{"formula": "FeSi", "sg": "Pm-3m", "case": "(110) surface, 5.8 Å film", "xc": "rMS-RPBEl", "remark": "doubtful: it includes the strain energy of another functional's geometry", "surface formation energy [J/m2]": 2.10}
{"formula": "L1₂-ordered Pt3Ag", "case": "(311) surface, film thickness 4.8 Å", "xc": "EAM (force field)", "surface formation energy [J/m2]": 1.92}